Simulation summary

TaMoCN [P3m1] by OFR2 -> D(E) averaged from about 0.4 eV below to about 0.4 eV above EF 0.398 states/eV per atom
PbZnSSe [R3m], at 0.5 GPa by r²SCAN+rVV10 -> me* 0.66 m_e
BaCuTe2 [P4/nmm] by DFT (r2SCAN) -> D(E) averaged from about 0.2 eV below to about 0.2 eV above EF 0.215 states/eV per atom
ordered PbS0.25Te0.75 [R-3m] by GW (G0W0 from r²SCAN) -> calculated Eg (direct) 0.779 eV